LDA gives VGe2 (I4/mmm) a V/N of 13.9 Å^3/atom.

PBEsol predicts that BeIn2SiN4 (I-42m, #121) has a theoretical direct gap Eg,dir of 1.301 eV.